| Crystal | Space group | Case | Functional | Density of states within about 0.4 eV of the Fermi level [states/eV per atom] |
|---|---|---|---|---|
| Cu1 Pd2 Zr1 | Pmmn, #59 | point defect Ta_Zr, substituted fraction x = 1/8 | r²SCAN+SOC | 0.406 |
| PtPd3Sb | C2/m | neutral Pt vacancy, 30-atom cell | DFT-PBEsol | 0.675 |